Computed values

According to transition-state theory on HSE06-D3(BJ)//r2SCAN+rVV10, butanethiol adsorbed on SiO$_2$(101) (α-cristobalite, 4.9 surface Cl/nm²) (cell footprint 1.63 nm², gas pressure set to 10 Pa) (remark: not checked against measurements) has a log10 of the equilibrium fractional coverage by the intact molecule, ignoring reactions (250 °C) of -8.9.
According to transition-state theory on HSE06-D3(BJ)//r2SCAN+rVV10, tetrakis(dimethylamido)hafnium adsorbed on a full inhibitor layer of butanoic acid (bound by nPrCOOH + NH2* → C4H7O2* + NH3; 4.3 per nm²) on non-crystalline Si$_3$N$_4$ with 4.3 surface NH$_2$ and 4.3 surface NH per square nanometer (cell footprint 1.16 nm², gas pressure set to 10 Pa) (remark: not checked against measurements; one patch of a glass that a learned potential made; the slab has a lower form; with estimated vibrations) has a log10 of the equilibrium fractional coverage by the intact molecule, ignoring reactions (250 °C) of -8.6.
At the transition-state theory on r2SCAN+rVV10 level, Mo(CO)6 adsorbed on a full inhibitor layer of bis(dimethylamino)dimethylsilane (bound by SiMe2(NMe2)2 → SiC4H12N* + C2H6N*; 1.3 per nm²) on clean W(110) surface (cell footprint 1.48 nm², gas pressure set to 10 Pa) (remark: not checked against measurements; it binds more strongly between the inhibitors; with estimated vibrations) shows a log10 of the equilibrium fractional coverage by the intact molecule, ignoring reactions (250 °C) of -9.0.
At the transition-state theory on r2SCAN+rVV10 level, (benzene)(1,3-cyclohexadiene)ruthenium adsorbed on a full inhibitor layer of butanethiol (bound by BuSH → C4H9S* + ½ H2; 5.7 per nm²) on clean Ru(0001) surface (cell footprint 1.57 nm², gas pressure set to 10 Pa) (remark: not checked against measurements; with estimated vibrations) shows a log10 of the equilibrium fractional coverage by the intact molecule, ignoring reactions (250 °C) of -9.5.